{"compound": "CaMgPt2Al(1 0 0) slab", "space_group": "I-4m2", "system": "8.2 Å film", "method": "r2SCAN meta-GGA", "remark": "doubtful", "density of states within about 0.2 eV of the Fermi level [states/eV per atom]": 0.336}
{"compound": "IrPt2PdSi4", "space_group": "Pm", "method": "r2SCAN meta-GGA", "lattice constant a [Å]": 5.521, "lattice constant b [Å]": 3.564, "lattice constant c [Å]": 6.009, "β of the conventional cell [°]": 90.44}
{"compound": "ScPt2Si(0 1 0) slab", "space_group": "Cmcm", "system": "9.8 Å film", "method": "r2SCAN meta-GGA", "work function [eV]": 3.62}
{"compound": "La2PtAl", "space_group": "R3m", "system": "Ga substitutional on Al, 1 in 8", "method": "rev-vdW-DF2", "density of states within about 0.4 eV of the Fermi level [states/eV per atom]": 0.752}
{"compound": "BaPdCu5P2", "space_group": "P4/mmm", "system": "O substituting for P, 1 in 8", "method": "r2SCAN meta-GGA", "lattice constant a [Å]": 4.000, "lattice constant c [Å]": 9.016, "mean distance from the doped site to its 5 nearest neighbours [Å]": 2.391, "change in volume per atom [%]": -3.206}
{"compound": "Sc2Si3(1 0 0) slab", "space_group": "Fdd2", "system": "9.0 Å film", "method": "MS1", "work function [eV]": 3.45}
{"compound": "rock-salt ScN", "space_group": "Fm-3m", "system": "Pd substituting for Sc, 1 in 16", "method": "vdW-DF", "remark": "doubtful: it includes the strain energy of another functional's geometry", "substitution energy [eV]": 6.29}
{"compound": "cobalt(II) fluorosulfate", "space_group": "P-3", "system": "two-dimensional (2D) nanosheet, 1 layer", "method": "rVV10", "mean electron mass [m_e]": 6.64}
{"compound": "La2AsSe", "space_group": "I4_1/amd", "system": "neutral La vacancy, 32-atom cell", "method": "DFT-LDA", "density of states within about 0.4 eV of the Fermi level [states/eV per atom]": 0.293}
{"compound": "Ti4SnPN2", "space_group": "P-6m2", "system": "(11-20) surface, 7.8 Å film", "method": "rev-vdW-DF2", "work function [eV]": 3.73}
{"compound": "CaLa3Se4", "space_group": "Pm-3m", "system": "neutral Se on the Ca site, 32-atom cell", "method": "DFT (PBEsol)", "density of states within about 0.4 eV of the Fermi level [states/eV per atom]": 0.364}
{"compound": "Ca2Au3Bi", "space_group": "P6/mmm", "system": "Mg substitutional on Ca (next to 12 Au and 2 Ca), 1 in 12", "method": "PET-OMat-S (machine-learned potential)", "substitution energy [eV]": 1.66}
{"compound": "HfPtSe3Te", "space_group": "Cm", "method": "vdW-DF2", "calculated band gap [eV]": 0.00}
{"compound": "samarium oxyfluoride(0001) slab", "space_group": "R-3m", "system": "12.8 Å film", "method": "r2SCAN meta-GGA", "net moment [μB/atom]": 1.67}
{"compound": "NaTl2MnCl6", "space_group": "I4/m", "system": "neutral Cl vacancy (next to 1 Mn), 30-atom cell, from the pure elements", "method": "r2SCAN meta-GGA", "defect formation energy [eV]": 1.20}
{"compound": "1T-TaS2", "space_group": "P-3m1", "system": "Sb substituting for Ta, 1 in 9", "method": "r2SCAN+D3(BJ)", "lattice constant a [Å]": 3.422, "lattice constant c [Å]": 5.873, "mean distance from the doped site to its 6 nearest neighbours [Å]": 2.525, "change in volume per atom [%]": 2.684}